Computed values

r2SCAN ΔSCF on r2SCAN+rVV10 geometries gives a surface Pd atom (bonded to 9 Pd, and to Ti of the adsorbate; level with the adsorbate-free surface's top heavy atom; one of 3 alike) beside the adsorbed product of the step TiCl4 → TiCl3* + Cl* on pristine Pd(111) (coverage 0.95 per nm²) (remark: its lab check passed, but had no case like this; the product may have lower forms) a Pd 3d5/2 binding energy (referenced to the Fermi level, calibrated to one measured line) of 335.45 eV, a Pd 3d5/2 chemical shift referenced to the substrate's own Pd 3d5/2 line of 0.37 eV, an initial-state contribution to the Pd 3d5/2 core-level shift relative to the substrate peak of -0.04 eV and a final-state component of the Pd 3d5/2 CLS (referenced to the substrate line) of 0.41 eV.